At the PBEsol level, Mo3HfCN3 (space group P4mm) (on the lattice of Ti3HfCN3) shows a mean density of states in a window of roughly ±0.2 eV centred on E_F of 0.535 states/eV per atom.
At the HSE06 level, CaPdAu (space group Imma, no. 74) shows a mean density of states in a window of roughly ±0.2 eV centred on E_F of 0.262 states/eV per atom.